Computed values

compound; symmetry; case; theory; remark; result
Co2Ni3In; P-3m1, trigonal; -; DFT-r2SCAN; the magnetic order is undecided; "maximum local magnetic moment 2.09 μB; saturation magnetic polarisation Js 0.77 T; absolute DOS spin polarization at EF 55 %; E(lowest non-FM order) − E(FM) 0.0 meV per magnetic atom"
Pt2O2(SeO3); P21/m, monoclinic; -; r²SCAN+rVV10; -; "theoretical density 8.86 g cm⁻³; energy above the lowest-energy combination of other phases 84 meV atom⁻¹; atomisation energy per atom 4.25 eV per atom"
Ta4Ge; P1, triclinic; -; DFT-r2SCAN; -; net magnetization 0.00 Bohr magnetons per atom
lead aluminate; Ama2, orthorhombic; (110) surface; DFT-r2SCAN; -; surface energy σ 1.27 J m-2